- CsLuS₂ (P6₃/mmc): DFT (PBEsol) static εr 12.7
- SrLiAs (P-6m2): r2SCAN+SOC harmonic average of the effective mass of holes over crystal directions 0.522 m0
- KCsAl2Si2 (P4mm): DFT (PBEsol) mean atomic volume 27.0 Å^3/atom
- CsYIn₂I₅Br (P1): DFT (r2SCAN) E_f -1.41 eV per atom
- Cs₂PdPt₂Se₄ (Fmmm): DFT (r2SCAN) mean atomic volume 29.8 Å^3/atom
- SrPb₅Te₆ (C2/m), biaxially strained by +4.5% in the (010) plane: DFT (r2SCAN) lattice constant a 8.412 angstrom, unit-cell edge length b 13.52 angstrom, unit-cell edge length c 8.407 angstrom, mass density 6.960 g/cm³, average nearest-neighbour interatomic distance 3.279 angstrom, d_min(Sr–first shell) 3.351 angstrom
- SbSeS (Cm): DFT (LDA) effective mass of electrons 0.22 m0
- Ba3PtO4 (I4/mmm): SOGGA11 (remark: doubtful) effective mass of electrons 0.81 m0
- LiZrRhGe (F-43m): MS1 calculated minimum direct band gap 2.090 eV
- ZrTiNbN₃ (Imm2): DFT (r2SCAN) mean atomic volume 10.8 Å^3/atom
- CsLiSO₄ (F-43m): vdW-DF2 lowest q = 0 optical phonon frequency ν_opt (minus sign if imaginary) 50.70 cm^-1
- Bi₂WO₆ (Aea2), under 2 GPa: DD-PBE0+SOC calculated band-gap energy 3.26 eV